DFT results

AgBF5 in P4/n, No. 85 by r2SCAN → E_f -2.33 eV atom⁻¹
cubic sodium chlorate by DD-r2SCANH → calculated bandgap 10.36 eV
Fe2CuLi6O10 in C2/m, No. 12 by r2SCAN+U (remark: the magnetic order is undecided) → largest local moment 2.52 μ_B, saturation magnetic polarisation J_s 0.07 T, energetic preference for ferromagnetism over the lowest-lying alternative ordering -1 meV per magnetic atom
Cr4Mn3O12 in R3c, No. 161 by r2SCAN+U → calculated minimum direct energy gap 0.19 eV